Cu2HgSnTe3S in Cm by HSEsol => magnetic moment 0.00 μ_B/atom
NiSeO4 (nickel selenate) in Cmcm by r2SCAN+U => shear modulus of elasticity 49 GPa, elastic modulus (E) 124 GPa